Simulation summary

NASICON-type NaTi2(AsO4)3 by r2SCAN => density 3.52 g/cm³, energy above competing phases -11 meV/atom, cohesive energy 5.02 eV/atom
GdBeScO4 (Pnma) by r2SCAN => formation energy -3.45 eV per atom
Si5As6O25 (P-1) by r2SCAN => density 3.44 g/cm³, energy above competing phases 40 meV/atom, cohesive energy 5.02 eV/atom
Ru2PtGa3 (110) surface (Cmmm) by r2SCAN => surface energy 1.94 J/m²